rhombohedral TiTa3O6 (space group R-3, no. 148) by r²SCAN+U, under hydrostatic pressure → hydrostatic bulk modulus 171 GPa
monoclinic TlCuO (space group C2/c, no. 15) by r²SCAN+U, under hydrostatic pressure → hydrostatic bulk modulus 16 GPa